Computed values

[rev-vdW-DF2] ordered Sn0.75Ge0.25O (#8): computed E_gap = 1.37 eV
[GGA-PBEsol] ordered In0.5Al1.5O3 (#8): computed E_gap = 3.24 eV
[GGA-PBE] β-cuprous bromide: computed E_gap = 0.21 eV [experimental value: CuBr (F-43m): band gap = 2.94 eV (298 K)]
[GGA-PBEsol] NbMoS3Se, isolated sheet, +1% biaxial strain in its plane: computed E_gap = 0.00 eV
[r2SCAN meta-GGA] In7AlP7As (#6): computed E_gap = 1.07 eV
[r2SCAN meta-GGA] PbSrZr2O6 (P4/mmm): computed E_gap = 3.58 eV
[r2SCAN meta-GGA] La2MnFeO6 (#148) (remark: not the ground state): computed E_gap = 0.00 eV
[GGA-PBE] HfTiO4 (P-4m2), on the lattice of HfZrO4: computed E_gap = 2.02 eV [experimental value: HfTiO4 (orthorhombic, Pbcn): optical gap = 3.42 eV (film, annealed, indirect allowed transition, XPS Hf:Ti 0.38:0.62, optical absorption)]